## Rh(211): cyclo[CCCH2CH2CHCHCH2CH]* → cyclo[CCCH2CHCHCHCH2CH]* + H*
harmonic transition-state theory on r²SCAN+rVV10//rev-vdW-DF2 results
remark: the same calculation in rev-vdW-DF2 missed its lab check on barriers; the slab's lower magnetic state isn't used
log10 kf(200 °C) in s⁻¹: 6.7
log10 kf(300 °C) in s⁻¹: 7.8
log10 kf(400 °C) in s⁻¹: 8.6
log10 of the reverse rate constant in s⁻¹ at 300 °C, per site at unit coverages: 5.7